DFT results

## beta-silicon nitride (space group P6_3/m), B_Si defect, charge 0, spin 1/2, about Cs symmetry, nucleus: N with 1 B at 1.74 Å and 2 Si at 1.81 Å, with the most spin
HSE06 results
principal ¹⁴N hyperfine value (smallest in size): -4.95 MHz
principal ¹⁴N hyperfine value (middle in size): -5.21 MHz
principal ¹⁴N hyperfine value (largest in size): 105 MHz
core-polarization part of the isotropic ¹⁴N hyperfine coupling: -36.9 MHz